Simulation summary

the reaction C2H2* → CHC* + H* on Si-terminated hexagonal MoSi2(10-11) was studied in RPBE//rev-vdW-DF2 (remark: not checked against measurements), where its reaction energy (each species adsorbed separately) equals 0.32 eV.
Within r2SCAN+rVV10//rev-vdW-DF2, CH3CH(CH3)CH3* → CH3CH(CH2)CH3* + H* on Al/Sc-terminated Al3Sc(111) (remark: not checked against measurements) is found to have a reaction energy (each species adsorbed separately) of 0.09 eV.